DFT results

Te2TlY (R-3m) / DFT-PBEsol / bulk modulus 36 GPa